diamond cubic Si (Fd-3m), Se on Si's site next to Te on Si's site, charge +2, atom: Te with 3 Si at 2.58 Å, part of the defect by r²SCAN ΔSCF (remark: such values missed their lab check, which had only other elements; one k-point can split like atoms by about 0.3 eV) → Te 3d BE shift referenced to the tellurium-on-silicon defect with charge +2 -0.78 eV, initial-state contribution to the Te 3d core-level shift relative to substitutional Te on the Si site in charge state +2 -0.92 eV, final-state contribution to the Te 3d core-level shift relative to Te on the Si site in charge state +2 0.14 eV